{"formula": "gaseous TeOCl", "case": "name: chlorooxotellurium", "xc": "binary-encounter-Bethe (BEB) theory on Hartree-Fock orbitals with an ωB97M-V threshold", "remark": "not checked against measurements", "σ_max (total electron-impact ionization) [Å²]": 8.54, "electron energy at the ionization cross section maximum [eV]": 71}
{"formula": "Mo(110) (clean surface)", "case": "reaction Si(NCO)4 → Si(NCO)3* + NCO*, 1.12 nm² cell", "xc": "r2SCAN+rVV10", "dTS(Si–N) of the bond cleaved in the reaction [angstrom]": 2.68, "lower bound on the imaginary frequency of the transition state [cm-1]": 195, "ZPE(TS) − ZPE(separated reactants) [eV]": -0.20}
{"formula": "amorphous Ga₂O₃ (a-Ga₂O₃)", "case": "Ga atom (with a share of the trapped electrons; neighbours O at 1.87, 1.90 and 1.94 Å; nearest metal Ga at 2.39 Å; 4.55 Å from the defect) at interstitial H (charge -1; as a hydroxyl; nearest metals Ga at 2.5 Å, Ga at 2.5 Å, Ga at 2.8 Å, Ga at 3.0 Å and Ga at 3.0 Å)", "xc": "LAK ΔSCF on r2SCAN geometries", "remark": "not checked against measurements; a learned potential made the glass; metals trap two of the electrons, and in HSE06 such forms are almost never as stable as charge +1; includes a lasting rearrangement of the glass; without the cell's charged background, about 0.2 eV higher per unit of positive charge", "ΔEB(Ga 2p) with respect to the pristine-film Ga average [eV]": -0.32}
{"formula": "bond-breaking step that turns adsorbed AlH(CH₃)₂Br into adsorbed Al(CH₃)₂Br plus hydrogen adatom on Al/Sc-terminated Al₃Sc(111)", "xc": "rev-vdW-DF2", "remark": "this method puts whole depositions too far uphill", "energy change of the surface reaction, each species adsorbed on its own [eV]": -0.24}
{"formula": "the gas-phase dissociative electron attachment e⁻ + Li(allyl) → Li + allyl⁻", "xc": "PBE0-D3(BJ)//ωB97X-D3(BJ)", "remark": "not checked against measurements", "thermodynamic threshold energy at 0 K [eV]": 1.61}
{"formula": "gaseous Ru(iPrCp)2", "case": "name: bis(isopropylcyclopentadienyl)ruthenium", "xc": "r2SCAN-D4//ωB97X-D3(BJ)", "remark": "an electronic state is unsure", "vertical ionisation energy (VIE) [eV]": 6.95}
{"formula": "3C-silicon carbide", "sg": "F4̄3m, no. 216", "case": "Mn at the Si position (Mn(Si)), charge +1, 2 unpaired electrons, no free-carrier scattering, 1e20 defects/cm³", "xc": "r2SCAN + T-matrix and Boltzmann transport", "remark": "this method missed its lab check on dopants that give free carriers; the defect's scattering is probably a little low; leaves out scattering by the defect's spin or reorientation", "mean defect scattering rate of 2 THz phonons [ns⁻¹]": 0.13, "mean defect scattering rate of 3 THz phonons [ns⁻¹]": 0.78, "mean defect scattering rate of 4 THz phonons [ns⁻¹]": 3.3, "mean defect scattering rate of 6 THz phonons [ns⁻¹]": 78, "mean defect scattering rate of 8 THz phonons [ns⁻¹]": 130, "mean defect scattering rate of 12 THz phonons [ns⁻¹]": 68}
{"formula": "reaction Mo((CH3)3CNH)(NH)* + H* → Mo(NH)* + (CH3)3CNH2* on Mo/N-terminated β-Mo2N(001)", "xc": "r2SCAN+rVV10//rev-vdW-DF2", "remark": "the same calculation in rev-vdW-DF2 missed its lab check; only an estimate, as no saddle converged", "activation energy relative to the separately adsorbed reactants [eV]": 2.34}
{"formula": "wurtzite GaN alloyed with Be and Hf at 25% and 25% of the cation sites, respectively", "case": "stress-free, one quasi-random Ga24Be12Hf12N48 cell, single domain", "xc": "LDA", "remark": "the same calculation in r2SCAN+rVV10 missed its lab check", "piezo coefficient d33 [pm/V]": 10.7, "piezo coefficient d31 [pm/V]": -4.3, "piezo coefficient d15 [pm/V]": -1.9, "film piezoelectric modulus d33,f under substrate clamping, along c [pm/V]": 6.55}
{"formula": "Si dangling bond (three Si back bonds) near the interface of La-doped HfO₂/SiO₂/Si(001)", "case": "0.7 Å into the Si from interface 1, the upper (001) face of Si against SiO2", "xc": "HSE06", "remark": "one site in one model; this method missed its lab check", "isotropic 29Si hyperfine parameter at the most spin-polarized atom in charge state 0 [MHz]": -271.5}
{"formula": "bare Rh(111)", "case": "O atom (bonded to C, and to 2 Rh of the surface) of intact adsorbed acetone, coverage 1.01 per nm²", "xc": "PBEsol ΔSCF on r2SCAN+rVV10 geometries", "Fermi-referenced O 1s XPS binding energy calibrated to a single measured peak [eV]": 530.69}
{"formula": "Ir (iridium)", "sg": "Fm3̄m, no. 225", "case": "freestanding 2.32-nm-thick (110)-oriented thin film, 17 atomic layers", "xc": "PBEsol on rescaled r2SCAN geometries", "density of states at the Fermi level [states/(eV atom)]": 1.07}